TaAs in I41md, free-standing 1.76 nm thick (001) film, 12 atomic layers, unlike faces with the top one Ta-terminated, 300 K, current along the more conductive in-plane <100> axis by PBEsol on rescaled r²SCAN geometries (remark: not checked against measurements) → width-normalised ballistic conductance for a chemical potential shift of -0.2 eV 9.72 G₀/nm, width-normalised ballistic conductance for a chemical potential shift of -0.1 eV 9.81 G₀/nm, width-normalised ballistic conductance for a chemical potential shift of +0.1 eV 6.53 G₀/nm, width-normalised ballistic conductance for a chemical potential shift of +0.2 eV 5.60 G₀/nm